According to r2SCAN+rVV10, a neutral Si-on-Cu antisite in Cu2MnSiS4 (space group Pmn21) (32-atom cell) has a total magnetization of the cell of 19 μ_B and a largest atomic spin magnetic moment of 4.316 μ_B.

According to DFT (r2SCAN), Mg₃Ti₅BiO₁₅ (space group P1) (closely spaced dopants) has a pair interaction energy (negative = attractive) of -0.768 eV.

At the DFT (PBEsol) level, Mg₄Hf₄Sb₃As (space group Amm2) shows a ΔHf of -0.46 eV atom⁻¹.

According to optPBE-vdW, neutral antisite cobalt on the nickel sublattice in TaCo₂Ni (space group P4/mmm) (supercell size: 32 atoms) has a DOS within ~0.4 eV of EF of 0.743 states/eV per atom, a spin polarization near the Fermi level of -28.83 %, a total magnetization of the cell of 6.752 μ_B and a largest atomic spin magnetic moment of 0.460 μ_B.

At the r2SCAN+D3(BJ) level, substitutional chlorine on the selenium site (site 3 of 5) in ordered Hf₀.₆Ti₀.₄Se₂ (space group P-3m1) (1 in every 30 substituted) shows a substitution energy of -0.52 eV.

At the optB88-vdW level, substitutional hafnium on the lanthanum site in La₂Ru₃Ni (space group R-3m) (1 in every 8 substituted) shows a DOS within ~0.4 eV of EF of 0.957 states/eV per atom.

At the PBEsol+DMFT level, a neutral Co vacancy (site 1 of 2) in Mn4RhCo3 (space group I4/mmm) (32-atom cell) shows a largest paramagnetic-state d-shell local moment at long times of 3.542 μ_B and an instantaneous d-shell moment (maximum over sites) of 3.708 μ_B.

According to HSEsol, a neutral Pb-on-Sc antisite in ScRuPb2O6 (space group P21/c) (40-atom cell) (remark: not the ground state) has a total magnetization of the cell of 11 μ_B and a largest atomic spin magnetic moment of 1.656 μ_B.